Calculated properties

When Mo on Si's site in 3C-SiC (space group F-43m) (3C polytype, charge +1, spin 1/2, about D2d symmetry) is calculated with hybrid DFT (HSE06), the total carbon spin population is 0.08 electrons, the total molybdenum spin population is 0.79 electrons and the total silicon spin population is 0.13 electrons.

When N on C's site next to N on C's site in C (space group Fd-3m) (charge +1, spin 1/2, about D3d symmetry) is calculated with PBEsol on HSE06 geometries, the total carbon spin population is 0.21 electrons and the total nitrogen spin population is 0.79 electrons.